Calculated properties

At the r2SCAN+rVV10 level, a short-circuited Pt(001)/PbZr0.5Ti0.5O3(001)/Pt(001) capacitor with a tetragonal P4mm film (16 cation planes thick, ending in (Zr,Ti)O2 below and PbO above, ordered alloy, fcc Pt strained to fit the film, abrupt single-domain model, polarized away from the top interface, at the interface that the polarization points toward) (remark: not checked against measurements) shows a Zr(film)–Pt(electrode) contacts per unit interface area of 12.6 per nm², a smallest interatomic separation between film-side Zr and electrode-side Pt of 2.93 Å and an average Zr(film)–Pt(electrode) contact distance of 2.93 Å.

At the r2SCAN+rVV10 level, a shorted capacitor of polar (Pca21) Hf0.5Zr0.5O2 (111) between Pt(111) electrodes (6 cation planes thick, ordered alloy, fcc Pt strained to fit the film, abrupt single-domain model, polarization counted from cubic fluorite, with 1 O added for each outermost cation at its top interface, polarized away from the top interface, at the interface that the polarization points away from) (remark: not checked against measurements; an electrode reconstructed) shows a Zr(film)–Pt(electrode) contacts per unit interface area of 4.4 per nm², a smallest interatomic separation between film-side Zr and electrode-side Pt of 3.12 Å and an average Zr(film)–Pt(electrode) contact distance of 3.24 Å.